{"formula": "HfTa4As5", "sg": "I41, #80", "xc": "Meep, on r2SCAN", "dense-line contrast of the mask [%]": 94.3, "two-pitch best-focus delta of the mask [nm]": 5.1}
{"formula": "Ru2Se3S(01-12) surface", "sg": "R-3, #148", "xc": "r2SCAN+rVV10", "remark": "may be polar", "surface energy σ [J/m^2]": 1.62}
{"formula": "Gd3RuO7", "sg": "Cmc21, #36", "xc": "Boltzmann equation in r2SCAN", "remark": "without scattering by spins", "direction-averaged lattice contribution to the thermal conductivity at 300 K from Boltzmann transport theory at the r2SCAN level [W m-1 K-1]": 2.05}
{"formula": "TiAuAl", "sg": "F-43m", "case": "carriers: holes", "xc": "a model fitted to full electron-phonon transport (PBEsol, on bands fitted to HSE06's, with spin-orbit coupling)", "p-type PF_max (averaged over directions, model fitted to full electron-phonon matrix elements) [μW/(cm K²)]": 29}
{"formula": "Er3AsSeS", "sg": "Imm2, #44", "xc": "r2SCAN+rVV10", "polarization contrast in reflectance at 633 nm [points]": 4, "red-green coordinate a* minus yellow-blue coordinate b*": 44}
{"formula": "Sc4SeS5", "sg": "Pmmm, #47", "xc": "r2SCAN+rVV10", "density [g/cm³]": 3.18, "formation energy with respect to competing phases [meV atom⁻¹]": 18, "cohesive energy per atom [eV/atom]": 5.65}
{"formula": "Ba4CaSb3O12", "sg": "Im-3m, #229", "xc": "r2SCAN, from the optical spectrum", "plasma frequency ωp of the free electrons [eV]": 2.09}
{"formula": "LiSm3SiSe3S4", "sg": "P63, #173", "xc": "HSE06", "density [g/cm³]": 5.36, "formation energy with respect to competing phases [meV atom⁻¹]": -25}
{"formula": "GaSe", "sg": "P-3m1, #164", "xc": "r2SCAN with independent particles and HSE06's gap, at long wavelengths", "IPA birefringence Δn(0) in the static limit": 0.025, "static refractive index in the independent-particle approximation": 2.73, "lab value": "GaSe (phase not stated): size of the birefringence = 0.373 (single crystal, negative (ne < no)), refractive index = 2.75 (single crystal, at 1547 nm)"}
{"formula": "V7SbO20(021) surface", "sg": "P1, #1", "xc": "r2SCAN+rVV10", "surface energy σ [J/m^2]": 0.52}
{"formula": "ScMg9N2", "sg": "R3m, #160", "xc": "PBEsol", "formation enthalpy [eV/atom]": -0.48}
{"formula": "chalcopyrite CuGaS2", "sg": "I-42d", "case": "carriers: both", "xc": "PBEsol, with HSE06's band energies", "mobility of electrons along the most favourable axis, calculated with full matrix elements [cm²/Vs]": 930, "ab-plane electron mobility μe for tetragonal, trigonal or hexagonal symmetry [cm²/Vs]": 930, "mobility of electrons along the unique axis c of a uniaxial crystal [cm²/Vs]": 830, "weighted electron mobility μ(m*_DOS/me)^(3/2) [cm²/Vs]": 80, "τm (electrons) [fs]": 110, "magnitude of the Seebeck coefficient at an electron concentration of 10¹⁸ cm⁻³ in that model [μV/K]": 240}
{"formula": "CsCuF3", "sg": "I4/mcm", "xc": "r2SCAN+U", "maximum local magnetic moment [Bohr magnetons]": 0.76, "magnetization [T]": 0.00, "ferromagnetic stabilization energy relative to the lowest competing magnetic order [meV per magnetic atom]": -45}
{"formula": "TaB2", "sg": "R-3m", "xc": "anisotropic Eliashberg theory in r2SCAN", "Tc (anisotropic Eliashberg, r2SCAN) [K]": 4.0}
{"formula": "Mg2HgTe3", "sg": "P3m1, #156", "xc": "r2SCAN+rVV10", "rigidity modulus [GPa]": 13, "elastic modulus [GPa]": 35}
{"formula": "WP", "sg": "I41md", "xc": "the Boltzmann equation for a metal (r2SCAN, scaled by Ziman's formula, with PBEsol's spin-orbit correction)", "phonon contribution to the resistivity at 77 K from Ziman's formula with the r2SCAN functional and any spin-orbit coupling (SOC) correction [μΩ·cm]": 4.24}